Calculated properties

At the RPBE//rev-vdW-DF2 level, CH₃OH(ads) → CH₃O(ads) + H(ads) on Mo(110) at a Cl precoverage of 8.9 nm⁻² (1.12 nm² cell) (remark: it binds differently on the clean surface) shows a transition-state destabilisation relative to the clean surface, both energies referenced to the gas (positive = less stable) of 1.55 eV.
At the LC-ωPBE-D3(BJ)/SMD//B3LYP-D4 level, Si-O bond breaking by H₃PO₄(aq) in SiO₂ modeled as a SiF₃-OSiH₃ cluster (3 further explicit waters, etchant at 1 mol/L, associative path) (remark: this method missed its lab check) shows a Gibbs free energy of the product complex relative to the separated reactants at 25 °C of 23.3 kJ/mol.
According to rev-vdW-DF2, 5-atom Mn cluster on the clean buckled-dimer Si(100)-p(2×2) surface (lowest form found, unreacted with the surface) (remark: the same calculation in r2SCAN+rVV10 missed its lab check; an atom lies within the surface; includes a change of depth between the clusters; the flat form isn't level) has an energy required to break up into separate 3- and 2-atom clusters on the surface of 0.71 eV.
According to r2SCAN ΔSCF on r2SCAN+rVV10 geometries, an O atom (in C3H9O5Si; bonded to 2 O) of the adsorbed product of the step O-SiMe(OMe)2* + O3 → O-Si(OMe)2(OOOMe)* (earlier: SiMe(OMe)3 binds at O-H and loses OMe as MeOH) on (101) face of alpha-cristobalite SiO₂ carrying 4.9 hydroxyls per square nanometre as single silanols (coverage 0.61 per nm²) (remark: not checked against measurements; the product may have lower forms) has an initial-state part of the O 1s shift (relative to O bonded to 2 O in gaseous O3) of -4.34 eV.
According to optB88-vdW//rev-vdW-DF2, the loss of one O atom from adsorbed POF₃ to the Pt(111) surface, leaving PF₃* and O* (remark: not checked against measurements) has a ΔE of reaction with adsorbates at infinite separation of 0.09 eV.
According to r2SCAN on HSE06 geometries, F replacing O neighboring La replacing Hf in monoclinic hafnium dioxide (space group P2₁/c, no. 14) (charge +1, spin 1/2, on the O site with 3 Hf at a mean 2.08 Å, about C1 symmetry, nucleus: Hf with 7 O at 2.02 to 2.46 Å, 2.04 Å from the atom with the most spin) (remark: the isotropic part lacks core polarization) has an isotropic component of the ¹⁷⁷Hf hyperfine tensor of -19.3 MHz and an axial part (A∥ − A_iso)/2 of the ¹⁷⁷Hf hyperfine tensor of -0.86 MHz.
According to HSE06 hybrid DFT, a regular Si-Si bond with added F near the interface of SiO2 on Si(001) (model 2) (1.9 Å into the Si from interface 1) (remark: one site in one model; the passivant doesn't stay bonded at the defect; the defect moves or rebonds away from this site; its rebonding leaves an atom further out short of a bond; not checked against measurements) has a fluorine binding energy referenced to the free atom for a Fermi level at the silicon conduction band edge (positive when bound) of 3.90 eV.
According to r2SCAN+rVV10, the reaction Ge-Se + HF → Ge-F + H-Se of one molecule with one Ge-Se bond in amorphous phase of GeSe (at one 2.37 Å bond picked as typical, with the attacked Ge bonded to 2 Se and 2 Ge, and the leaving Se to 2 Ge at an angle of 107° to the bond) (remark: barely checked against measurements; a learned potential made the glass; probably about 0.2 eV too low, to judge by coupled cluster on molecules) has an E(TS) − E(free molecule) − E(empty glass) of 1.06 eV.
At the r2SCAN+rVV10 with HSE06 band edges level, I replacing Sb in ordered Ga₀.₅Al₀.₅Sb (space group P4̄m2, no. 115) (an ordered alloy) (remark: a further charge may be stable) shows a highest stable charge q of 2 e and a lowest charge state that is stable of 0.00 e.
At the rev-vdW-DF2 level, hydrogen transfer from SiHN(CH₃)₂* to the Sc/Si-terminated ScSi(010) surface (c < a < b axis convention) to give SiN(CH₃)₂* and H* (remark: this method missed its lab check) shows an activation energy from the adsorbed reactant of 0.40 eV.
According to r2SCAN+rVV10, vacancy-compensated Ga-doped rocksalt ZnO (Ga on 8.33% and vacancies on 4.17% of all cation sites) (stress-free, one quasi-random Zn42Ga4O48 cell) has a mean Bader net atomic charge on zinc of 1.34 e, a mean Bader net atomic charge on gallium of 1.97 e and a mean Bader net atomic charge on oxygen of -1.33 e.
At the r2SCAN ΔSCF on r2SCAN+rVV10 geometries level, an N atom (bonded to 3 C; one of 2 alike) of intact adsorbed 1,3-dimethylimidazol-2-ylidene on hydroxyl-covered anatase TiO₂(001) with a terminal OH density of 4.7 × 10¹⁴ cm⁻² (coverage 0.78 per nm²) (remark: not checked against measurements; the real surface's full reconstruction is left out; at best metastable, as a reacted form is lower) shows a core-level shift ΔEB of N 1s referenced to N bonded to 3 C in isolated IMe molecules of 0.61 eV, an initial-state part of the N 1s shift (relative to N bonded to 3 C in gaseous IMe) of 1.88 eV and a final-state (screening) part of the N 1s shift (relative to N bonded to 3 C in gaseous IMe) of -1.27 eV.
According to HSE06 hybrid DFT, Al replacing In neighboring Mo replacing In in cubic indium sesquioxide (in its lowest form at each charge) (remark: an unsure charge correction; its two charges lie on unlike sites or axes; not checked against measurements) has a pressure coefficient of ε(+3/+2) − EV of -17 meV/GPa and a rate of change with pressure of EC − ET for the (+3/+2) level of 54 meV/GPa.
According to LAK on r2SCAN geometries, an O atom (bonded to 3 Ga; 2.55 Å from the defect) at an O vacancy holding two H (charge 0; as two H on metals; the missing O was bonded to 3 Ga; nearest metals Ga at 1.7 Å, Ga at 1.9 Å, Ga at 2.3 Å, Ga at 3.3 Å and Ga at 3.4 Å) in amorphous Ga-Zn-O with Ga:Zn = 5:1 (remark: such values missed their lab check; a learned potential made the glass) has a ¹⁷O C_Q of 4.30 MHz.
At the r2SCAN meta-GGA level, interstitial Sn in NiSi2 (space group Fm-3m) (remark: not checked against measurements; it pushes an atom of Si off its site) shows a heat of solution of Sn from bulk tin of 5.79 eV.
At the HSE06 hybrid DFT level, an As vacancy near the interface of pseudomorphic In0.5Ga0.5As on InP(001) (0.8 Å into the In0.5Ga0.5As from interface 1, at a site bonded to 1 Ga + 3 In) (remark: one site in one model; this method missed its lab check) shows an a_iso (115In, atom with the most spin, q = -2) of 3364.7 MHz.
According to LAK on r2SCAN geometries, a Zn atom (bonded to 4 O; 3.39 Å from the defect) at interstitial H (charge -1; as H on metal; nearest metals In at 1.8 Å, Ga at 2.0 Å, Zn at 2.0 Å, Ga at 2.8 Å and Ga at 3.1 Å) in non-crystalline In–Ga–Zn oxide with [In]:[Ga]:[Zn] = 3:2:1 (remark: such values missed their lab check; a learned potential made the glass; usually not the lowest form at this charge) has a ⁶⁷Zn NQCC (C_Q) of 33.6 MHz.
According to PBEsol on rescaled r2SCAN geometries, an unsupported (001) film with a thickness of 0.73 nm, made of hafnium disilicide (space group Cmcm, no. 63) (4 atomic layers, 300 K, current along [100]) (remark: not checked against measurements) has a Sharvin conductance per unit width of 4.07 G₀/nm, a conductance per unit cross-section in the ballistic limit of 0.436 ×10¹⁵ S/m², a ballistic conductance per area normalized to the bulk value of 1.16 and a conductivity ratio σ/σ_bulk assuming equal, constant relaxation times of 0.869.
At the HSE06 on r2SCAN geometries level, an In atom (bonded to 6 O; to 5 O without the defect; 2.72 Å from the defect) at an O vacancy holding one H (charge +1; as H on metal; the missing O was bonded to 2 In and 2 Ga; nearest metals Ga at 1.8 Å, Ga at 2.6 Å, In at 2.7 Å, Ga at 3.5 Å and Ga at 3.5 Å) in amorphous In-Ga-O with In:Ga = 2:1 (remark: such values missed their lab check, which had only other elements; a learned potential made the glass; includes a lasting rearrangement of the glass) shows an indium-115 quadrupolar coupling C_Q of -430 MHz.
At the transition-state theory with Eckart tunneling on r2SCAN-D4//ωB97X-D3(BJ) level, the gas-phase reaction CH3C(O)OH + SiCl(OSiH3)3 → HCl + Si(OSiH3)3(OC(O)(CH3)) (second reactant: a molecular model of a chloride; surface modeled: silica) (remark: not checked against measurements) shows a base-10 logarithm of the limiting high-pressure rate constant k∞ in cm³ molecule⁻¹ s⁻¹ at 100 °C of -25.3, a base-10 logarithm of the limiting high-pressure rate constant k∞ in cm³ molecule⁻¹ s⁻¹ at 200 °C of -23.4, a base-10 logarithm of the limiting high-pressure rate constant k∞ in cm³ molecule⁻¹ s⁻¹ at 300 °C of -22.1 and a base-10 logarithm of the limiting high-pressure rate constant k∞ in cm³ molecule⁻¹ s⁻¹ at 400 °C of -21.1.
According to r2SCAN on r2SCAN+rVV10 geometries, a surface Ni atom (bonded to 4 Si, and to Cl of the adsorbate; 0.2 Å above the adsorbate-free surface's top heavy atom) beside intact adsorbed AlMeCl2 on clean NiSi(010) surface (indexed in Pnma with b as the shortest axis) (coverage 0.89 per nm²) (remark: the thin slab distorts; the surface is metastable, as it has a lower form; at best metastable, as a reacted form is lower) has a Ni Bader charge (ground state) of -0.32 e and a Bader charge on Ni in the core-hole state, including the charge of the hole of 0.04 e.
At the RPBE//rev-vdW-DF2 level, the elementary step HCOOH* ⟶ HCOO* + H* on a Ru(101̄5) surface precovered with trimethylenemethane, C(CH2)3, at 2.2 nm⁻² (1.35 nm² cell, tmm: trimethylenemethane) (remark: the layer rearranges into a lower form than its reference; an adsorbed state may be short-lived; the layer has a lower arrangement that the search missed; the barrier may be too high, as the path starts above the reactants' lowest state; counts from the reactant's rearranged layer; the top may be too high, as its layer is in a higher form than the reactant's; the search may have missed a lower arrangement of the layer) shows an activation energy from the adsorbed reactant of 0.43 eV.
At the r2SCAN meta-GGA level, P-for-Si substitution at the (211) twin boundary in C11b MoSi₂ (substituting for Si 2.5 Å from the boundary plane, one solute atom per 0.85 nm²) (remark: not checked against measurements) shows an impurity segregation energy with respect to a substitutional lattice site in bulk MoSi₂ (negative if bound) of -0.03 eV.
At the r2SCAN+rVV10 level, rhodium (100) surface, bare before adsorption, with 3.5 × 10¹⁴ F atoms/cm² adsorbed (1.15 nm² cell) (remark: its electronic state is in doubt; this method missed its lab check on level shifts) shows a work function (WF) of 5.90 eV and a Δφ vs. the unmodified surface of 0.70 eV.